Simulation summary

| formula | space group | case | functional | density of states within about 0.2 eV of the Fermi level [states/eV per atom] |
|---|---|---|---|---|
| Nb4TiGe3 | I4/mcm | (101)-oriented surface, 9.0 Å thick film | DFT (PBEsol) | 0.747 |